{"formula": "Cu₃Sc₄", "sg": "R3̄m", "xc": "PBEsol", "formation energy [eV per atom]": -0.13}
{"formula": "Zn₄ScMg", "sg": "Pmmm", "xc": "PET-OMat-S (machine-learned potential)", "formation energy [eV per atom]": -0.24}
{"formula": "MgZn2CdTe4", "sg": "Pm", "xc": "PBEsol", "formation energy [eV per atom]": -0.48}
{"formula": "ordered Hf₀.₅Zr₀.₅Ta₂", "sg": "F4̄3m", "xc": "HSE06", "formation energy [eV per atom]": 0.12}